First-principles data

(100)-oriented silicon (2×1 surface, 1 NH₂ + 1 H on each dimer, all NH₂ on one side of the dimer row), etch step (*Si)2(*SiH)Si(NH2) + H2O(g) + H2O(g) → (*Si)(*SiH)Si(NH2)(OH) + *SiH + H2O(g) (H2O breaking the Si-Si back bond, with a second H2O as the proton's relay), 1.18 nm² slab model by transition-state theory on HSE06-D3(BJ)//r2SCAN+rVV10 (remark: r2SCAN+rVV10 missed its lab check on barriers) -> log10 of the rate constant of crossing the barrier in s⁻¹ (from the adsorbed state, 25 °C) -18.6, log10 of the rate constant of crossing the barrier in s⁻¹ (from the adsorbed state, 250 °C) -5.8, log10 of the rate constant of crossing the barrier in s⁻¹ (from the adsorbed state, 600 °C) 1.0
rutile SnO₂, tin-site magnesium (MgSn), defect charge -2, conc. 1E20 cm-3, w/o free-carrier scattering, directional avg. by r2SCAN + T-matrix and Boltzmann transport (remark: this method missed its lab check on dopants that give free carriers; the defect's scattering is probably a little low) -> lattice thermal conductivity at 200 K 57.0 W/(m K), lattice thermal conductivity at 400 K 27.9 W/(m K), lattice thermal conductivity at 600 K 18.5 W/(m K)
α-cristobalite SiO2(101) with 4.9 single silanols per nm², ordered monolayer of the aminosilane C10H12F5NSi (O-H* + R-SiMe2(NMe2) → O-SiMe2R* + HNMe2, R = pentafluorophenyl), 2.45 molecules per nm², 2 per cell by optB88-vdW on rev-vdW-DF2 geometries (remark: this kind of calculation missed its lab check; such changes were mostly too negative) -> change in work function on coating (the step in the vacuum level, with no band bending) 0.20 eV
cubic diamond (C), nitrogen at a substitutional site (NC), charge state +1 by HSE -> on-site force constant of N (in any direction) 41.7 eV/Å²
*CH₂CHCHCH₂O + *O → *CH₂CHCHCHO + *OH on Rh(111) by harmonic transition-state theory on optB88-vdW//rev-vdW-DF2 (remark: the same calculation in rev-vdW-DF2 missed its lab check on barriers; a lower path, on which other bonds change too, may exist; only an estimate, as no saddle converged) -> log10 of the forward rate constant in s⁻¹ (200 °C, per site at unit coverages) 1.2, log10 of the forward rate constant in s⁻¹ (300 °C, per site at unit coverages) 3.3, log10 of the forward rate constant in s⁻¹ (400 °C, per site at unit coverages) 4.9, log10 of the backward rate constant in s⁻¹ (300 °C, per site at unit coverages) 0.3
gas-phase reaction SiH3Br → SiH2 + HBr by ωB97M-V//PBE0-D3(BJ) -> reaction enthalpy at 298 K 306.2 kJ/mol, Gibbs energy of reaction at 298 K and 1 bar 263 kJ/mol, Gibbs energy of reaction at 500 K and 1 bar 234 kJ/mol, Gibbs energy of reaction at 700 K and 1 bar 205 kJ/mol
Pca21-phase Hf₀.₅Zr₀.₅O₂ doped with 6.25% Y and 3.12% Ti (cation-site basis) and containing 1.56% compensating O vacancies (O-site basis), zero pressure, single Zr₁₅Hf₁₄Y₂TiO₆₃ SQS realization, uniform (no nucleation or domain walls) switching via Pbcm with through-plane O displacement past the cations by HSE06 on r2SCAN+rVV10 geometries (remark: not checked against measurements) -> switching barrier 164.9 meV per formula unit
4H-SiC(0001) surface with each topmost Si atom terminated by one H atom, etch step (*C)3SiH + OH(g) → (*C)3Si• + H2O(g) (OH• taking H), 0.98 nm² slab model by HSE06-D3(BJ)//r2SCAN+rVV10 (remark: on the hexagonally stacked one of this polytype's two terraces) -> theoretical gap of the thin slab with its surface states (before the step) 3.44 eV, highest occupied level of the slab (before the step, relative to vacuum) -6.51 eV, lowest unoccupied level of the slab (before the step, relative to vacuum) -3.07 eV, theoretical gap of the thin slab with its surface states (after the step, with any gaseous product gone) 2.21 eV, highest occupied level of the slab (after the step, with any gaseous product gone, relative to vacuum) -5.64 eV, lowest unoccupied level of the slab (after the step, with any gaseous product gone, relative to vacuum) -3.43 eV
the reaction SiH2I* → SiH2* + I* on Si-terminated NiSi2(111) by optB88-vdW//rev-vdW-DF2 (remark: the same calculation in rev-vdW-DF2 missed its lab check; no saddle, as the path falls straight to the products) -> energy of the proposed path's top above the adsorbed reactant 0.48 eV
WF₆ on the 2×1 reconstructed Ge(100) surface terminated by one H per dimer atom, molecularly adsorbed at 0.78 per nm² by RPBE-D3//r2SCAN+rVV10 (remark: not checked against measurements; the gap nearly closes, so it's sensitive to the cell and method) -> adsorption energy (negative if bound) -0.39 eV
amorphous HfO2 with 6.7 OH per nm², (cyclopentadienyl)tris(dimethylamido)hafnium adsorbed on a full inhibitor layer of iodoethane (bound by EtI → C2H5* + I*; 1.7 per nm²), 1.19 nm² cell by transition-state theory on ωB97M-V//r2SCAN+rVV10 (remark: not checked against measurements; one patch of a glass that a learned potential made; with estimated vibrations) -> Arrhenius activation energy of molecular desorption (250 °C) 1.02 eV, log10 of the rate constant of molecular desorption in s⁻¹ (150 °C) 7.0, log10 of the rate constant of molecular desorption in s⁻¹ (250 °C) 9.3, log10 of the rate constant of molecular desorption in s⁻¹ (350 °C) 10.9
decomposition of chemisorbed or physisorbed PF₃ to surface-bound PF₂ and F on Al/Rh-terminated RhAl(110) by harmonic transition-state theory on r2SCAN+rVV10//rev-vdW-DF2 (remark: the same calculation in rev-vdW-DF2 missed its lab check on barriers) -> log10 of the forward rate constant in s⁻¹ (200 °C) 1.7, log10 of the forward rate constant in s⁻¹ (300 °C) 3.8, log10 of the forward rate constant in s⁻¹ (400 °C) 5.2, log10 of the backward rate constant in s⁻¹ (300 °C, per site at unit coverages) 1.9, log10 of the reaction probability per collision from the gas (300 °C) 0.0